| Formula | Space group | System | Functional | Remark | Result |
|---|---|---|---|---|---|
| dwornikite (NiSO4·H2O) | - | absolute temperature 300 K | r2SCAN+U | - | 90% quantile of the κL-weighted phonon frequency distribution for a 100 nm grain size 221 cm^-1 |
| AuLaRhSi2 | I-4m2 | 197Au nuclear gamma resonance (NGR) spectrum | DFT (r2SCAN) | - | Mössbauer quadrupole splitting of gold 0.12 mm/s; Vzz at the Au nucleus 1.09 ×10²¹ V/m²; electric field gradient asymmetry η at the gold nucleus 0.00 |
| orthorhombic KAuO2(011)/orthorhombic BiF3(010) heterointerface | - | - | r2SCAN+rVV10 with HSE06 band edges | this method missed its lab check | CBM of KAuO2 relative to BiF3 -0.60 eV |
| Sr3P6O6N8 | P-3 | O on N's site, site 6g at 0.03 0.33 0.39, in equilibrium with the phases into which the crystal would decompose | r2SCAN with HSE06 band edges | - | ΔHf (EF = E_VBM + Eg/2) 1.58 eV |